Calculated properties

NF2 adsorbed on the clean Cu(111) surface, coverage 1.14 per nm², intact | r2SCAN+rVV10 | minimum N-Cu distance between adsorbate N and surface Cu 1.95 Å | largest F-N bond length change upon adsorption 0.109 Å